Q: What does r²SCAN give for Sc4AlGa3 (Cm) (at 20 GPa)?
A: The lattice parameter a is 6.484 angstrom, the lattice parameter b is 7.952 angstrom, the c-axis length is 5.340 angstrom, the theoretical density is 5.249 g cm⁻³, the mean nearest-neighbor separation is 2.599 angstrom and the minimum first-shell distance around Al is 2.502 angstrom.

Q: What does MS-B86bl give for LiTiRhPb (F-43m)?
A: The computed min. direct gap is 1.476 eV.

Q: What does BLYP give for SrMgZn2 (R-3m) (on the lattice of SrMgCu2)?
A: The D(E) averaged from about 0.2 eV below to about 0.2 eV above EF is 0.666 states/eV per atom and the average vF is 5.128 10⁵ m/s.

Task: estimate the GGA-PBEsol result for AgCuIn2Te4 (I-4) (at 4 GPa).
Answer: computed Eg 0.23 eV

Q: What does GW (G0W0 from r²SCAN) give for MgSiO3 (Ibam) (+1.12% shear strain between [001] and [010])?
A: The computed Eg is 7.38 eV.
As measured, unstrained MgSiO3 (enstatite, Pbca) has a band gap of 8.8 eV (300 K, normal-incidence specular reflectance).

Task: estimate the GGA-PBEsol result for CsLi2As (Pmmn) (remark: without LO-TO splitting).
Answer: top zone-centre optical mode 445 cm⁻¹

Task: estimate the HSE result for Ga5AlP4As2 (P3m1) (+1% strain applied along the [11-20] axis).
Answer: computed Eg 1.08 eV

Q: What does GGA-PBEsol give for Pd5Zn2Cu (I4/mmm) (same cell size and shape as Pd5Au2Cu)?
A: The ab-plane electron-phonon resistivity at room temperature is 12.67 μΩ-cm, the phonon resistivity ρph parallel to c at room temperature is 15.08 μΩ-cm, the e-ph coupling constant is 0.312 and the conduction-electron mean free path at room temperature is 8.077 nm.

Task: estimate the HSEsol result for Ta2Te3Se (P-3m1).
Answer: D(E) averaged from about 0.4 eV below to about 0.4 eV above EF 0.448 states/eV per atom

Task: estimate the HSE result for Rb2O (P63/mmc) (remark: doubtful: it includes the strain energy of another functional's geometry).
Answer: formation energy -0.86 eV atom⁻¹
In experiments on Rb2O (Fm-3m), the formation enthalpy is -339 kJ/mol, or -1.17 eV/atom (298 K).

Q: What does GGA-PBEsol give for Ca4AsSe2Cl (I4/mmm) (remark: doubtful)?
A: The orientationally averaged electronic relative permittivity εr,∞ is 6.279 and the static refractive index n(0) averaged over directions is 2.506.

Task: estimate the r²SCAN result for Y2Pd2O5 (P42/m).
Answer: orientationally averaged electronic relative permittivity εr,∞ 6.507 and static refractive index n(0) averaged over directions 2.551

Q: What does DFT-LDA give for ZnAl2Se3Te (P1)?
A: The cell volume per atom is 24.5 Å^3/atom.

Q: What does r²SCANh give for vacancy-ordered double perovskite Cs2TiBr6?
A: The cell volume per atom is 34.9 Å^3/atom.

Task: estimate the MACE-MPA-0 (machine-learned potential) result for ScY2AlN4 (I-4).
Answer: formation energy -1.41 eV atom⁻¹

Q: What does r²SCAN give for Rh2CuAl (Fm-3m)?
A: The D(E) averaged from about 0.2 eV below to about 0.2 eV above EF is 0.894 states/eV per atom and the average vF is 3.859 10⁵ m/s.